Calculated properties

- SnGa2CdO6 (space group C2/c, #15): DFT-PBEsol lowest optical-branch frequency at the BZ center (negative for an imaginary mode) 61.30 1/cm
- Ga5Co6Ge (space group Cmmm, #65): PET-OMat-S (machine-learned potential) lowest optical-branch frequency at the BZ center (negative for an imaginary mode) 104.8 1/cm
- Zr6Al2P (space group P-62m): DFT-PBEsol lowest optical-branch frequency at the BZ center (negative for an imaginary mode) 109.9 1/cm
- La2FeGe4 (space group Amm2): DFT-r2SCAN (remark: doubtful) lowest optical-branch frequency at the BZ center (negative for an imaginary mode) 77.57 1/cm